Calculations on Rh(acac)(CO) adsorbed on Si-terminated MnP-type RhSi(011) (axes b < a < c) (acac: acetylacetonate) with rev-vdW-DF2 yield a shortest bond from adsorbate Rh to surface Si of 2.28 Å, a shortest bond from adsorbate Rh to surface Rh of 2.79 Å, a shortest bond from adsorbate O to surface Si of 1.71 Å, a longest C-C bond length within the adsorbate of 1.50 Å, a longest C-O bond length within the adsorbate of 1.33 Å and a Rh-O bond length within the adsorbate of 2.11 Å.